r²SCAN on HSE06 geometries run on m-HfO2, scandium-niobium pair (Sc_{Hf}–Nb_{Hf}), charge -1, spin 1/2, about C1 symmetry, nucleus: Hf with 7 O at 2.05 to 2.25 Å, 3.4 Å from the atom with the most spin finished: spin-up minus spin-down electron count in the atom's Voronoi cell = 0.009 electrons